Crystal & Case & Theory & Remark & Result \\
\hline
freestanding (101)-oriented HfO₂ thin film 6 cation layers thick, cut from the ferroelectric orthorhombic Pca2_1 phase & c-axis polarization, 36 Å² cell, 3 H₂O added to each surface, 1 H⁺ relocated from the positively poled to the negatively poled surface & r2SCAN+rVV10 & not checked against measurements & cation layer 1 effective coordination number (layers numbered from the +P face) 6.1; cation layer 2 effective coordination number (layers numbered from the +P face) 7.0; cation layer 3 effective coordination number (layers numbered from the +P face) 6.8; cation layer 4 effective coordination number (layers numbered from the +P face) 6.8; cation layer 5 effective coordination number (layers numbered from the +P face) 6.9; cation layer 6 effective coordination number (layers numbered from the +P face) 6.5 \\
a free-standing (001) film of 6 cation layers cut from tetragonal (P42/nmc) Hf0.5Zr0.5O2 & indexed on a 3.6 × 3.6 × 5.2 Å cell, Hf and Zr in alternate planes, at +3% biaxial strain, bare, held to its symmetry & r2SCAN+rVV10 & not checked against measurements; keeps its phase only while its symmetry is held & effective CN in cation plane 1, numbered from the surface inward and averaged over both faces 4.7; effective CN in cation plane 2, numbered from the surface inward and averaged over both faces 5.6; effective CN in cation plane 3, numbered from the surface inward and averaged over both faces 5.9 \\